Calculations on the gas-phase reaction Si(CH3)2(N(CH3)2)2 + Si(NH2)4 → Si(CH3)2(N(CH3)2)(NHSi(NH2)3) + HN(CH3)2 (second reactant: a molecular model of an amino group; surface modeled: silicon nitride) with r2SCAN-D4//ωB97X-D3(BJ) (remark: not checked against measurements) yield an activation enthalpy at 298 K (from separated reactants, singlet path) of 126.7 kJ/mol. Calculations on the gas-phase reaction Ir(hfac)(CO)2 → Ir(CF3)(CO)2 + CF3C(O)CHCO (hfac: hexafluoroacetylacetonate) with PBE0-D3(BJ) (remark: the same calculation in ωB97M-V missed its lab check on main-group barriers; the saddle lies below the separated products; a bond opens before this saddle, over an unknown barrier) yield an activation enthalpy at 298 K (one step) of 255.2 kJ/mol and an activation entropy at 298 K and 1 bar (one step) of 5 J/(mol K). With ωB97M-V//ωB97X-D3(BJ), we obtain for the oxidative addition Rh(CH<sub>2</sub>CHCH<sub>2</sub>)(CO)<sub>2</sub>(g) + H<sub>2</sub>O(g) → RhH(CH<sub>2</sub>CHCH<sub>2</sub>)(OH)(CO)<sub>2</sub>(g) (remark: this method missed its lab check on activation energies) an activation enthalpy at 298 K (from separated reactants, singlet path) of 175.9 kJ/mol. With CCSD(T)//PBE0-D3(BJ), we obtain for the gas-phase reaction Si(nPr)4 → SiH(nPr)3 + propene (remark: not checked against measurements) an activation enthalpy at 298 K (one step) of 348.4 kJ/mol. With ωB97M-V//ωB97X-D3(BJ), we obtain for the gas-phase protolysis Rh(acac)(cod) + HI → Rh(cod)I + Hacac (Hacac: acetylacetone (enol), acac: acetylacetonate, cod: 1,5-cyclooctadiene) (remark: this method missed its lab check on activation energies; the saddle lies below the separated products) an activation enthalpy at 298 K (from separated reactants, singlet path) of 3.5 kJ/mol. With ωB97M-V//PBE0-D3(BJ), we obtain for the gas-phase reaction ZnMe2 + NH3 → ZnMe(NH2) + CH4 (remark: not checked against measurements; the barrier from the reactants' complex may be much higher) an activation enthalpy at 298 K (one step, from separated reactants) of 114.7 kJ/mol, a Gibbs energy of activation at 298 K and 1 bar (one step, from separated reactants) of 152 kJ/mol, a Gibbs energy of activation at 500 K and 1 bar (one step, from separated reactants) of 177 kJ/mol and a Gibbs energy of activation at 700 K and 1 bar (one step, from separated reactants) of 202 kJ/mol. Calculations on the gas-phase ligand exchange TaCl5 + Si2H6 → TaHCl4 + SiH3SiH2Cl with PBE0-D3(BJ)//ωB97X-D3(BJ) (remark: not checked against measurements) yield an activation enthalpy at 298 K (from separated reactants, singlet path) of 67.0 kJ/mol. Calculations on the gas-phase reaction GaMe2(NEtMe) → GaMe2(NHMe) + C2H4 with ωB97M(2)//PBE0-D3(BJ) (remark: not checked against measurements) yield an activation enthalpy at 298 K (one step) of 286.9 kJ/mol. With PBE0-D3(BJ)//ωB97X-D3(BJ), we obtain for the gas-phase ligand exchange Ir(MeCp)(cod) + Al(CH3)3 → Ir(CH3)(cod) + Al(MeCp)(CH3)2 (cod: 1,5-cyclooctadiene) (remark: not checked against measurements; the saddle lies below the separated products; part of the path wasn't followed, so the barrier may be higher) an activation enthalpy at 298 K (from separated reactants, singlet path) of 30.4 kJ/mol. Calculations on the gas-phase ligand exchange MoOCl4 + SiH3N(CH3)2 → MoO(N(CH3)2)Cl3 + SiH3Cl with PW6B95-D3(BJ)//ωB97X-D3(BJ) (remark: not checked against measurements) yield an activation enthalpy at 298 K (from separated reactants, singlet path) of 7.0 kJ/mol. With CCSD(T)//PBE0-D3(BJ), we obtain for the gas-phase reaction TiI4 + HF → TiFI3 + HI (remark: not checked against measurements; the barrier from the reactants' complex may be much higher) an activation enthalpy at 298 K (one step, from separated reactants) of 46.0 kJ/mol. Calculations on the gas-phase reaction WO2(OiPr)2 → WO2(OH)(OiPr) + propene with ωB97M-V//PBE0-D3(BJ) (remark: not checked against measurements) yield an activation enthalpy at 298 K (one step) of 209.2 kJ/mol, a Gibbs energy of activation at 298 K and 1 bar (one step) of 205 kJ/mol, a Gibbs energy of activation at 500 K and 1 bar (one step) of 203 kJ/mol and a Gibbs energy of activation at 700 K and 1 bar (one step) of 200 kJ/mol. Calculations on the addition reaction MoOF<sub>4</sub> + CH<sub>3</sub>OH → Mo(CH<sub>3</sub>O)(OH)F<sub>4</sub> in the gas phase with PW6B95-D3(BJ)//ωB97X-D3(BJ) (ωB97X-V for some structures) (remark: not checked against measurements) yield an activation enthalpy at 298 K (from separated reactants, singlet path) of 78.0 kJ/mol. With ωB97M-V//PBE0-D3(BJ), we obtain for the gas-phase reaction SiH3(NsBu2) + NH3 → SiH3(NH2) + HNsBu2 (remark: not checked against measurements; the barrier from the reactants' complex may be much higher) an activation enthalpy at 298 K (one step, from separated reactants) of 116.5 kJ/mol, a Gibbs energy of activation at 298 K and 1 bar (one step, from separated reactants) of 169 kJ/mol, a Gibbs energy of activation at 500 K and 1 bar (one step, from separated reactants) of 204 kJ/mol and a Gibbs energy of activation at 700 K and 1 bar (one step, from separated reactants) of 238 kJ/mol. Calculations on the gas-phase reaction WF6 + H2 → WHF5 + HF with r2SCAN-D4//PBE0-D3(BJ) (remark: not checked against measurements) yield an activation enthalpy at 298 K (one step, from separated reactants) of 177.2 kJ/mol. Calculations on the gas-phase reaction SiCl3(NHtBu) → SiCl3(NH2) + Me2C=CH2 with ωB97M-V//PBE0-D3(BJ) (remark: not checked against measurements) yield an activation enthalpy at 298 K (one step) of 271.5 kJ/mol, a Gibbs energy of activation at 298 K and 1 bar (one step) of 267 kJ/mol, a Gibbs energy of activation at 500 K and 1 bar (one step) of 265 kJ/mol and a Gibbs energy of activation at 700 K and 1 bar (one step) of 263 kJ/mol. With PBE0-D3(BJ)//ωB97X-D3(BJ), we obtain for the gas-phase reaction TiF<sub>4</sub> + HCl → TiClF<sub>3</sub> + HF (remark: the same calculation in ωB97M-V missed its lab check on activation energies) an activation enthalpy at 298 K (from separated reactants, singlet path) of 42.8 kJ/mol. Calculations on the gas-phase reaction Ru(C2H5)Cp(CO)2 + SiH(NH2)3 → RuH(C2H5)(CO)2 + Si(NH2)3(cyclo[CHCHCHCHCH]) (second reactant: a molecular model of a hydride on nitride; surface modeled: silicon nitride) with PBE0-D3(BJ)//ωB97X-D3(BJ) (remark: not checked against measurements; the saddle lies below the separated products; another of the model's groups binds in the highest saddle, which may lie too low) yield an activation enthalpy at 298 K (from separated reactants, singlet path) of 137.0 kJ/mol. With r2SCAN-D4//PBE0-D3(BJ), we obtain for the gas-phase reaction Rh(C5Me5)(CO)2 + NH3 → Rh(NH2)(CO)2 + C5Me5H (remark: not checked against measurements; the saddle lies below the separated products; the barrier from the reactants' complex may be much higher) an activation enthalpy at 298 K (one step, from separated reactants) of 123.4 kJ/mol. Calculations on the gas-phase reaction Sn(iPr)(NMe2)3 → SnH(NMe2)3 + propene with PBE0-D3(BJ) (remark: not checked against measurements) yield an activation enthalpy at 298 K (one step) of 291.1 kJ/mol and an activation entropy at 298 K and 1 bar (one step) of -7 J/(mol K). Calculations on the gas-phase reaction CH3C(O)OH + SiH(NH2)3 → H2 + Si(NH2)3(OC(O)(CH3)) (second reactant: a molecular model of a hydride on nitride; surface modeled: silicon nitride) with r2SCAN-D4//ωB97X-D3(BJ) (remark: not checked against measurements) yield an activation enthalpy at 298 K (from separated reactants, singlet path) of 54.0 kJ/mol. Calculations on the gas-phase reaction SiH2(CH3)2 → SiHCH3 + CH4 with ωB97M(2)//PBE0-D3(BJ) (remark: the same calculation in ωB97M-V missed its lab check on main-group barriers) yield an activation enthalpy at 298 K (one step) of 316.1 kJ/mol. With CCSD(T)//PBE0-D3(BJ), we obtain for the gas-phase reaction SiH3Me → SiH2 + CH4 (remark: the same calculation in ωB97M-V missed its lab check) an activation enthalpy at 298 K (one step) of 299.4 kJ/mol. Calculations on the gas-phase reaction SiCl<sub>4</sub> + H<sub>2</sub>O → SiCl<sub>3</sub>OH + HCl with r2SCAN-D4//ωB97X-D3(BJ) (remark: the same calculation in ωB97M-V missed its lab check on activation energies) yield an activation enthalpy at 298 K (from separated reactants, singlet path) of 76.2 kJ/mol.